First-principles data

According to transition-state theory with Eckart tunneling on ωB97M-V//ωB97X-D3(BJ), the reaction of SnH3(CH3) with H2 to form SnH4 and CH4 in the gas phase (remark: this method missed its lab check on rates) has a log₁₀[k∞(100 °C)/(cm³ molec⁻¹ s⁻¹)] of -49.7, a log₁₀[k∞(200 °C)/(cm³ molec⁻¹ s⁻¹)] of -42.9, a log₁₀[k∞(300 °C)/(cm³ molec⁻¹ s⁻¹)] of -37.7 and a log₁₀[k∞(400 °C)/(cm³ molec⁻¹ s⁻¹)] of -33.9.
According to transition-state theory with Eckart tunneling on r²SCAN-D4//ωB97X-D3(BJ), the gas-phase silylation Ir(acac)3 + SiH4 → Ir(SiH3)(acac)2 + Hacac (Hacac: acetylacetone (enol), acac: acetylacetonate) (remark: not checked against measurements; part of the path wasn't followed, so the barrier may be higher) has a log₁₀[k∞(100 °C)/(cm³ molec⁻¹ s⁻¹)] of -22.3, a log₁₀[k∞(200 °C)/(cm³ molec⁻¹ s⁻¹)] of -20.3, a log₁₀[k∞(300 °C)/(cm³ molec⁻¹ s⁻¹)] of -18.9 and a log₁₀[k∞(400 °C)/(cm³ molec⁻¹ s⁻¹)] of -17.9.